First-principles data

We ran DFT-HSE06 on Al on Sc's site next to Zr on Sc's site in cubic Sc2O3 (Ia-3) (in its lowest form at each charge) (remark: not checked against measurements) and found that its relaxation volume of the defect with charge +1, electron chemical potential at the VBM is -6.7 Å3, its defect relaxation volume in charge state +1 at EF = E_CBM is -5.4 Å3, its biaxial strain coefficient of the defect formation energy ((001) plane, tensile positive), lowest value over all orientations, charge state +1, Fermi energy at the valence-band edge is 85 meV/%, its largest (most positive) strain derivative of the formation energy among defect orientations, (001) biaxial tension, charge state +1, Fermi level at the valence band maximum is 88 meV/%, its strain sensitivity of the defect formation energy under [110] uniaxial tensile stress, signed minimum over orientations (q = +1, Fermi level at VBM) is 25 meV/% and its strain coefficient of the formation energy (tension positive) for uniaxial loading along [110] with free lateral relaxation, most positive over orientations, charge +1, Fermi level at EV is 40 meV/%.
We ran r²SCAN-D4//ωB97X-D3(BJ) on the gas-phase dissociative electron attachment e⁻ + Pd(OH)(hfac) → Pd(hfac) + OH⁻ (hfac: hexafluoroacetylacetonato) (remark: not checked against measurements) and found that its 0 K thermochemical limit for the reaction is 0.98 eV.
When an O atom (bonded to 4 In; 3.02 Å from the defect) at interstitial H (charge -1; as a hydroxyl; nearest metals Zn at 2.5 Å, Zn at 2.6 Å, Zn at 2.6 Å, Ga at 2.7 Å and In at 2.7 Å) in In-Ga-Zn oxide (amorphous, 2:1:3 metal atomic ratio) is calculated with LAK on r²SCAN geometries (remark: such values missed their lab check; a learned potential made the glass; it may ionize in a larger cell; metals trap two of the electrons, and in HSE06 such forms are almost never as stable as charge +1; the sign means little, as η is near 1), the electric quadrupole coupling constant C_Q of the O-17 nucleus is -1.70 MHz.
We ran DFT-HSE06 on an O atom (bonded to 1 H at 1.00 Å, 2 Zn at 2.04 to 2.05 Å and 1 In at 2.14 Å; bonded to the added H; 2.2 Å into the amorphous InGaZn4O7 from the interface) at an O vacancy with added 2 H (charge +4; 2.0 Å into the amorphous InGaZn4O7 from the interface) in a stack of HfO2 on InGaZn4O7 (both amorphous) (remark: one small model of the interface; includes a wider rearrangement of the stack; the passivant doesn't stay bonded at the defect) and found that its IAO-derived net atomic charge q(O) in the ground state is -0.95 e.
We ran PBEsol on HSE06 geometries on the (S_N + O_N) complex in wurtzite AlN (charge +1, spin 1/2, about C1 symmetry, nucleus: Al with 2 N at 1.86 to 1.87 Å, 1 O at 1.97 Å and 1 S at 2.28 Å, with the most spin) (remark: this charge is never the stable one) and found that its spin-up minus spin-down electron count in the atom's Voronoi cell is 0.273 electrons.
When Ni_i in cubic Y2O3 (#206) (in the lowest form on its migration path) is calculated with DFT-PBEsol (remark: the supercell may bias an open shell's anisotropy; not checked against measurements), the lowest eigenvalue of the elastic dipole tensor in charge state +2, with the Fermi level at the VBM (positive for lattice expansion) is 2.8 eV, the intermediate principal component of the defect elastic dipole in charge state +2, Fermi energy at the valence-band maximum, positive for a defect that expands the host is 2.8 eV and the largest principal value of the elastic dipole tensor in charge state +2 with the Fermi level at the VBM (positive for lattice expansion) is 9.4 eV.
When an intermediate minimum on the potential energy surface for the gas-phase ligand exchange WH(O)2Cl + AlH3 → WH2(O)2 + AlH2Cl (singlet, whose only reacting bonds are the old W-Cl and the new W-H) is calculated with ωB97X-D3(BJ), the ΔS with respect to the free reactants at 298 K and 1 bar is -129.9 J/(mol K), the bond length d_O–Al of the additional bond between the two reacting species is 1.72 angstrom, the O-Al Mayer bond order (extra bond between the reactants) is 1.00 and the q_Hirshfeld (first reactant fragment) is -0.25 e.
When the reaction 1/2 N2(g) → N(surface) on N adsorbed on clean Al(100), coverage 18.9 nm⁻² (1.27 nm² cell) is calculated with RPBE//r²SCAN+rVV10 (remark: r2SCAN+rVV10 missed its lab check; a rebuilt layer, which a real surface needn't reach), the cumulative average reaction energy up to this coverage, starting from zero is -1.71 eV and the mean ΔE_rxn from 12.6 nm⁻² up to this coverage is -1.88 eV.
We ran DFT-r2SCAN on a Zn atom (neighbours O at 1.90, 1.90 and 1.91 Å; nearest metal Zn at 2.74 Å; 2.08 Å from the defect) at an O vacancy (charge +2; the missing O was bonded to 4 Zn; nearest metals Zn at 2.0 Å, Zn at 2.1 Å, Zn at 2.3 Å, Zn at 2.5 Å and Zn at 3.3 Å) in amorphous In-Zn-O with In:Zn = 1:5 (remark: such values missed their lab check; a learned potential made the glass; includes a lasting rearrangement of the glass) and found that its ⁶⁷Zn quadrupole coupling C_Q (eQV_zz/h) is 52.0 MHz and its electric field gradient asymmetry parameter is 0.07.
We ran ωB97M-V//r²SCAN+rVV10 with a CCSD(T) cluster correction on the reaction O-H* + SiH3(NiPr2) → O-SiH3* + HNiPr2 (first ligand exchange) on OH-terminated 4H-SiC(0001) (one OH per surface Si) (0.98 nm² cell) (remark: r2SCAN+rVV10 missed its lab check on barriers; a higher saddle may lie on the way; a lower path may exist; includes a rearrangement after desorption; on the hexagonally stacked one of this polytype's two terraces) and found that its max(Ej − Ei) over all states i and later states j of the reaction path, including the desorbed state is 0.68 eV.
We ran HSE06 on r²SCAN geometries on an O atom (bonded to 2 Ga; to 3 Ga without the defect; 3.18 Å from the defect) at an O vacancy (charge 0; the missing O was bonded to 2 Ga; nearest metals Ga at 1.7 Å, Ga at 1.7 Å, Zn at 2.7 Å, Ga at 2.9 Å and Zn at 3.1 Å) in In-Ga-Zn oxide (amorphous, 1:4:1 metal atomic ratio) (remark: such values missed their lab check; a learned potential made the glass; the sign means little, as η is near 1) and found that its electric quadrupole coupling constant C_Q of the O-17 nucleus is 5.60 MHz.
When the aqueous SiF3-NHCH3 + OH⁻ reaction (Si–N cleavage, SiCN cluster model) (3 further explicit waters, etchant at 1 mol/L, associative path) is calculated with LC-ωPBE-D3(BJ)/SMD//B3LYP-D4 (remark: this method missed its lab check), the fourth transition-state free energy with respect to infinitely separated reactants (silicon–nitrogen bond cleavage, 25 °C) is -48.3 kJ mol⁻¹ and the ΔG of the product complex vs. separated reactants (25 °C) is -104.8 kJ mol⁻¹.